Simulation summary

## Pt2SnBi (P-6m2), neutral Bi-on-Pt antisite, 32-atom cell, from the pure elements
GGA-PBEsol results
formation enthalpy: 2.5 eV

## PtRh<sub>2</sub>S<sub>4</sub> (I4<sub>1</sub>/amd), neutral Vac<sub>S</sub>, relative to the pure elements, supercell of 28 atoms
PET-OMAD-S (machine-learned potential) results
formation enthalpy: 2.3 eV

## Ba<sub>2</sub>AgZn<sub>4</sub>Al<sub>3</sub> (P-4m2), neutral Ag<sub>i</sub>, relative to the pure elements, supercell of 40 atoms
HSE results
remark: doubtful: it includes the strain energy of another functional's geometry
formation enthalpy: 1.1 eV

## Ga6As5Sb (P3m1), neutral As vacancy (site 2 of 5), 36-atom cell, from the pure elements
r2SCAN+D4 results
remark: doubtful: it includes the strain energy of another functional's geometry
formation enthalpy: 3.7 eV